Calculated properties

Within r2SCAN with HSE06 band edges, the Cd vacancy (VCd) in triclinic cadmium pyroborate (Cd2B2O5) in P-1, No. 2 (site 2i at 0.23 0.35 0.09) (remark: further charges may be stable) is found to have an emission width at 300 K (electron capture at charge -1) of 0.77 eV.

F on O's site in CaSe2O5 in Pbca (site 8c at 0.1 0.52 0.18) was studied in DD-RSH-CAM (remark: further charges may be stable), where its transition level above valence band (+1/0) equals 3.27 eV, its transition level below conduction band (+1/0) equals 3.31 eV, its transition level above valence band (0/-1) equals 4.28 eV and its transition level below conduction band (0/-1) equals 2.31 eV.

Within r2SCAN with HSE06 band edges, N incorporated on the Ge sublattice (NGe) in orthorhombic LiCa7Ge3H3 in Pnma, No. 62 (site 4c at 0.39 0.25 0.42) is found to have a zero phonon line (hole capture at charge 0) of 1.03 eV, a relaxation energy (hole capture at charge 0) of 0.13 eV, an emission peak if radiative (hole capture at charge 0) of 0.90 eV and an emission width at 300 K (hole capture at charge 0) of 0.20 eV.

Within r2SCAN meta-GGA, the (0 0 1) surface plane of orthorhombic distrontium silicide (Sr termination above Si, from the bulk band edges) is found to have an ionization potential of 2.42 eV.